Computed values

SnO₂ (tetragonal, P42/mnm) with 3.12% I occupancy of the O site (1.7×10²¹ cm⁻³), periodic charge-neutral dopants, lattice of the undoped crystal from r2SCAN, site point group m, no spin-orbit coupling by HSE06 on r²SCAN geometries (remark: not checked against measurements; the host is distorted throughout the cell; another form is close in energy, and other methods may prefer it; the Fermi level is uncertain) → penetration of the Fermi level into the conduction band 1.589 eV
Cl:CdSe in the wurtzite (P6₃mc) phase at [Cl] = 1.1×10²¹ cm⁻³ (6.25% of the Se sites), periodic impurity array (q = 0), undoped r2SCAN+rVV10 latt. params., w/o SOC by TASK on r²SCAN geometries (remark: not checked against measurements) → EF relative to the CB edge (undoped host, equal number of excess electrons, jellium countercharge) 1.375 eV
InSb (F-43m) with Se on 6.25% of the Sb sites (9.0×10²⁰ cm⁻³), periodic array of neutral dopants, at the undoped r2SCAN+rVV10 lattice, no spin-orbit coupling by LAK on r²SCAN geometries (remark: not checked against measurements) → electron Fermi energy (EF − Ec) from the unperturbed host band structure at the same carrier concentration 0.999 eV, D(EF) for rigid bands of the pure host at matched electron density 4.1e+21 per eV per cm³
bulk AlAs (F-43m) in which Sn substitutes for 6.25% of the Al (N_Sn = 1.4×10²¹ cm⁻³), periodically repeated neutral dopants, lattice constants fixed at the undoped r2SCAN values, no SOC by HSE06 on r²SCAN geometries (remark: not checked against measurements) → EF relative to the CB edge (undoped host, equal number of excess electrons, jellium countercharge) 0.514 eV
P-4m2 InAlP₂ with 6.8×10²⁰ Si atoms/cm³ occupying 6.25% of the Al positions, non-SOC calculation, ordered alloy host at its undoped r2SCAN lattice constants, periodic neutral impurity array by TASK on r²SCAN geometries (remark: not checked against measurements; the sampled k-points may miss some valleys) → penetration of the Fermi level into the conduction band 0.107 eV
ZnO (P63mc) with Mo on 1.39% of the Zn sites (5.9×10²⁰ cm⁻³), periodic array of neutral dopants, at the undoped r2SCAN lattice, site symmetry 3m, no spin-orbit coupling by TASK on r²SCAN geometries (remark: not checked against measurements) → electron Fermi energy (EF − Ec) from the unperturbed host band structure at the same carrier concentration 1.139 eV, D(EF) for rigid bands of the pure host at matched electron density 2e+21 per eV per cm³
rutile GeO₂ (P42/mnm) doped with Sb on 4.17% of the Ge sites (1.5×10²¹ cm⁻³), periodically repeated neutral dopants, lattice constants fixed at the undoped r2SCAN values, no SOC by TASK on r²SCAN geometries (remark: not checked against measurements; the Fermi level is uncertain) → penetration of the Fermi level into the conduction band 1.174 eV
Si₃Ge in the P-4m2 structure with 1.04% substitution of Si by P (dopant density 3.8×10²⁰ cm⁻³), ordered alloy, neutral dopants repeated periodically, site with 4 Si neighbors, r2SCAN lattice constants of the undoped host, site symmetry -42m, SOC neglected by TASK on r²SCAN geometries (remark: not checked against measurements; another form is close in energy, and other methods may prefer it; the sampled k-points may miss some valleys) → EF relative to the CB edge (undoped host, equal number of excess electrons, jellium countercharge) 0.350 eV
Se-substituted cubic BN (F-43m) ([Se] = 2.7×10²¹ cm⁻³, 3.12% of N sites), periodically repeated neutral dopants, lattice constants fixed at the undoped r2SCAN values, no SOC by TASK on r²SCAN geometries (remark: not checked against measurements) → electron Fermi energy (EF − Ec) from the unperturbed host band structure at the same carrier concentration 0.785 eV, D(EF) for rigid bands of the pure host at matched electron density 5.5e+21 per eV per cm³
bulk BAs (F-43m) in which Te substitutes for 6.25% of the As (N_Te = 2.3×10²¹ cm⁻³), periodically repeated neutral dopants, lattice constants fixed at the undoped r2SCAN values, no SOC by LAK on r²SCAN geometries (remark: not checked against measurements) → electron Fermi energy (EF − Ec) from the unperturbed host band structure at the same carrier concentration 0.436 eV, D(EF) for rigid bands of the pure host at matched electron density 9.3e+21 per eV per cm³
InSb (F-43m) with Si on 3.12% of the In sites (4.5×10²⁰ cm⁻³), periodic array of neutral dopants, at the undoped r2SCAN+rVV10 lattice, no spin-orbit coupling by TASK on r²SCAN geometries (remark: not checked against measurements) → electron Fermi energy (EF − Ec) from the unperturbed host band structure at the same carrier concentration 0.994 eV, D(EF) for rigid bands of the pure host at matched electron density 2.8e+21 per eV per cm³
BAs (F-43m) with Ge on 3.12% of the B sites (1.1×10²¹ cm⁻³), periodic array of neutral dopants, at the undoped r2SCAN lattice, no spin-orbit coupling by LAK on r²SCAN geometries (remark: not checked against measurements) → penetration of the Fermi level into the conduction band 0.265 eV